Simulation summary

Calculations on K2MgTa2O7 (space group R-3m) with HSE06 yield a calculated least direct gap of 5.04 eV.